CrHo2O6 in #11 (non-spin-polarized) was studied in r²SCAN, where its formation energy equals -3.1 eV per atom.
NaICl4 in #140 was studied in r²SCAN+rVV10, where its formation energy equals -1.0 eV per atom.
Within r²SCAN+rVV10, Au3CaP2 in #194 is found to have a formation energy of -0.5 eV per atom.
Within HSE06, MgAuAs in Cmcm is found to have a formation energy of -0.4 eV per atom.
Within r²SCAN, Ti4MgLiSi4 in #83 (non-spin-polarized) is found to have a formation energy of -0.5 eV per atom.
Hg2CaLi in #225 was studied in r²SCAN, where its formation energy equals -0.5 eV per atom.
Within r²SCAN, Al3CuP2S2 in #31 is found to have a formation energy of -0.8 eV per atom.
NiW2B2 in #71 was studied in r²SCAN, where its formation energy equals -0.5 eV per atom.
Within r²SCAN+rVV10, TlCl3 in #139 is found to have a formation energy of -0.8 eV per atom. In the lab, TlCl3 (CrCl3 type) shows a formation enthalpy of -315 kJ/mol.
MoMgK4N4 in #23 was studied in GGA-PBEsol, where its formation energy equals -0.4 eV per atom.
Within vdW-DF3-opt2, Ga9As7S2Cl2 in #36 is found to have a formation energy of -0.5 eV per atom.
ZrSrP2 in #166 was studied in r²SCAN+rVV10, where its formation energy equals -1.4 eV per atom.
Within r²SCAN, Au2Cu2Li7Si4 in #111 is found to have a formation energy of -0.3 eV per atom.
Within r²SCAN, Th4Si3Te2 in R-3m is found to have a formation energy of -1.1 eV per atom.
Within r²SCAN, BiAgBa in #194 is found to have a formation energy of -0.8 eV per atom.
ordered Mg0.5Zn0.5O in #166 was studied in r²SCAN, where its formation energy equals -2.3 eV per atom.
Within r²SCAN, CrNa2O4 in #148 is found to have a formation energy of -2.0 eV per atom. As measured, CrNa2O4 (Cmcm) has a formation enthalpy of -319.8 kcal/mol (298 K).
Within optB86b-vdW, TeIBr in #62 is found to have a formation energy of -0.2 eV per atom.
K2NiF4-type ZnRb2F4 was studied in r²SCAN, where its formation energy equals -2.9 eV per atom.
ReNaN2 in #160 was studied in r²SCAN, where its formation energy equals -0.5 eV per atom.
Ra2SrI6 in I4/mmm was studied in r²SCAN+rVV10, where its formation energy equals -2.0 eV per atom.
Within r²SCAN+rVV10, LiF in #136 is found to have a formation energy of -3.1 eV per atom. In experiments on LiF (cubic, Fm-3m), the formation enthalpy is -612.1 kJ/mol (298 K).
Within GGA-PBE, TlAs in R-3m is found to have a formation energy of 0.0 eV per atom.
SnCuNd3S7 in #173 was studied in r²SCAN, where its formation energy equals -1.7 eV per atom.